| Crystal | Space group | Method | Surface energy [J/m²] |
|---|---|---|---|
| PTi3 (112) surface | I-4 | r2SCAN | 2.2 |